Computed values

As1 C1 F5 N2 O1 Te2 (space group P21/c) by rVV10 (remark: without LO-TO splitting) -> highest zone-center phonon frequency 1402 cm-1
H-type La2Si2O7, uniaxially strained by +1.6% along [010], zero transverse strain by r2SCAN (remark: without LO-TO splitting) -> highest zone-center phonon frequency 1024 cm-1
Ir5 Mo1 Si4 (space group P4/mmm) by MACE-MPA-0 (machine-learned potential) (remark: without LO-TO splitting) -> highest zone-center phonon frequency 365 cm-1
Sc3Fe2Cu (space group P4/mmm) by MACE-MPA-0 (machine-learned potential) (remark: without LO-TO splitting) -> highest zone-center phonon frequency 202 cm-1